Task: estimate the AM05 result for chromium difluoride (P21/c).
Answer: magnetic moment 1.3 μB per atom

Task: estimate the HSEsol result for inverse spinel NFO (Imma).
Answer: magnetic moment 0.3 μB per atom
As measured, NiFe2O4 (spinel, Fd-3m) has a saturation moment per atom of 0.329 μB (low temperature).

Q: What does revPBE give for C15 ZrZn2 (Fd-3m)?
A: The magnetic moment is 0.3 μB per atom.
When it is measured, the saturation moment per atom is 0.04 μB (ground state).

Q: What does r2SCANh give for orthorhombic LuFeO3 (Pnma) (remark: in its own antiferromagnetic order)?
A: The magnetic moment is 0.0 μB per atom.
Measurements on it find a saturation moment per atom of 0.0108 μB (orthoferrite, in a saturating field, weak ferromagnetic moment of canted antiferromagnet).

Task: estimate the vdW-DF2 result for T′-neodymium copper oxide (I4/mmm) (remark: 4f moments left out).
Answer: magnetic moment 0.0 μB per atom

Q: What does optB88-vdW give for chromium heminitride (P-31m) (remark: in its own antiferromagnetic order)?
A: The magnetic moment is 0.0 μB per atom.

Task: estimate the r2SCAN meta-GGA result for C16 Zr2Ni (I4/mcm).
Answer: magnetic moment 0.0 μB per atom

Q: What does r2SCANh give for Y5Pb3 (P63/mcm)?
A: The magnetic moment is 0.0 μB per atom.

Q: What does DFT (PBEsol) give for L12 ScPt3?
A: The magnetic moment is 0.0 μB per atom.

Q: What does r2SCAN+rVV10 give for YFe3 (R-3m)?
A: The magnetic moment is 1.6 μB per atom.
Experiment gives it a saturation moment per atom of 1.25 μB.

Task: estimate the r2SCAN meta-GGA result for yttrium hypocarbide electride.
Answer: magnetic moment 0.1 μB per atom

Q: What does r2SCAN0 give for rutile-type chromium(IV) oxide?
A: The magnetic moment is 0.7 μB per atom.
In experiments on it, the saturation moment per atom is 0.677 μB.